Computed values

## Na7Al3O8 (P-1), neutral Li interstitial, 36-atom cell, from the pure elements
MACE-MPA-0+D3(BJ) (machine-learned potential) results
defect formation enthalpy ΔH<sub>f</sub>: 0.15 eV

## chalcopyrite copper gallium ditelluride, substitutional Co impurity at the Cu site, doped at 1 in 8, biaxially strained by +1.6% in the (001) plane
DFT-PBE results
calculated gap between the highest occupied and lowest unoccupied levels: 0.000 eV